{"compound": "trisodium arsenide (Na3As)", "space_group": "P63/mmc, No. 194", "system": "(0001) face", "method": "r2SCAN+rVV10", "surface energy per unit area [J/m^2]": 0.41}
{"compound": "CdCuRhMgSb2", "space_group": "Cc, No. 9", "system": "(110) face", "method": "r2SCAN+rVV10", "surface energy per unit area [J/m^2]": 1.01}
{"compound": "WGa2", "space_group": "Cmcm", "system": "(010) surface", "method": "r2SCAN", "surface energy per unit area [J/m^2]": 1.49}
{"compound": "Pd10Mn9Ge8", "space_group": "R3m, No. 160", "system": "(10-11) face", "method": "r2SCAN", "surface energy per unit area [J/m^2]": 1.11}
{"compound": "lanthanum orthoniobate (LaNbO4)", "space_group": "P2/c, No. 13", "system": "(010) face", "method": "r2SCAN+rVV10", "surface energy per unit area [J/m^2]": 0.84}
{"compound": "Ir8Sc7Cu15O30", "space_group": "C2/m, No. 12", "system": "(11-1) face", "method": "r2SCAN", "remark": "may be polar", "surface energy per unit area [J/m^2]": 1.38}
{"compound": "HfFeAs", "space_group": "Pnma", "system": "(101) surface", "method": "r2SCAN", "surface energy per unit area [J/m^2]": 1.78}
{"compound": "Al2In2Zn3CdAs4S4", "space_group": "P1, No. 1", "system": "(10-1) face", "method": "LDA", "surface energy per unit area [J/m^2]": 0.59}
{"compound": "LiTa3Ru4", "space_group": "I4/mmm", "system": "(103) surface", "method": "r2SCAN", "surface energy per unit area [J/m^2]": 2.95}
{"compound": "NiZr2P2", "space_group": "P63/mmc, No. 194", "system": "(11-28) face, no spin", "method": "r2SCAN", "surface energy per unit area [J/m^2]": 1.80}
{"compound": "ZnBiAsO6", "space_group": "P-31c, No. 163", "system": "(10-12) face", "method": "r2SCAN", "surface energy per unit area [J/m^2]": 0.60}
{"compound": "AlGa2Y", "space_group": "P-3m1, No. 164", "system": "(10-12) face", "method": "r2SCAN", "surface energy per unit area [J/m^2]": 0.90}
{"compound": "TaGa4Zn8Sb3N16", "space_group": "P1, No. 1", "system": "(2-10) face", "method": "r2SCAN", "remark": "may be polar", "surface energy per unit area [J/m^2]": 1.39}
{"compound": "HfTcSi2", "space_group": "Pbam", "system": "(120) surface", "method": "r2SCAN", "surface energy per unit area [J/m^2]": 2.10}
{"compound": "HfGe11S24", "space_group": "P2, No. 3", "system": "(100) face", "method": "r2SCAN+rVV10", "surface energy per unit area [J/m^2]": 0.62}
{"compound": "PbCs", "space_group": "I41/acd, No. 142", "system": "(112) face", "method": "r2SCAN+rVV10", "surface energy per unit area [J/m^2]": 0.23}
{"compound": "Re2MgN4", "space_group": "Pnnm, No. 58", "system": "(100) face", "method": "r2SCAN", "surface energy per unit area [J/m^2]": 1.54}
{"compound": "LaAlBr6", "space_group": "C2/c", "system": "(33-1) surface", "method": "r2SCAN", "remark": "perhaps lowered by a distortion", "surface energy per unit area [J/m^2]": 0.06}
{"compound": "Ti2PtMg2O8", "space_group": "C2/m, No. 12", "system": "(111) face", "method": "r2SCAN", "surface energy per unit area [J/m^2]": 1.12}
{"compound": "GaSc3O6", "space_group": "Ia-3, No. 206", "system": "(111) face", "method": "r2SCAN", "surface energy per unit area [J/m^2]": 1.04}
{"compound": "Ti2Fe3Zn", "space_group": "P-3m1", "system": "(20-21) surface", "method": "r2SCAN", "surface energy per unit area [J/m^2]": 2.14}
{"compound": "Mn2Ta2SiP", "space_group": "Pmc21, No. 26", "system": "(011) face", "method": "r2SCAN+rVV10", "surface energy per unit area [J/m^2]": 3.04}
{"compound": "Ba2SrIn2O6", "space_group": "C2/c", "system": "(010) surface", "method": "r2SCAN", "surface energy per unit area [J/m^2]": 0.82}
{"compound": "C14 Al2Hf", "system": "(10-10) face", "method": "r2SCAN", "surface energy per unit area [J/m^2]": 1.85}